{"compound": "TiZrTaSe6", "space_group": "P3m1", "system": "+0.75% biaxial strain in the (0001) plane", "method": "r2SCAN+rVV10", "remark": "without LO-TO splitting", "top zone-centre optical mode [1/cm]": 298}
{"compound": "CaHOF", "space_group": "No. 160", "method": "r2SCAN+D4", "remark": "without LO-TO splitting", "top zone-centre optical mode [1/cm]": 3662}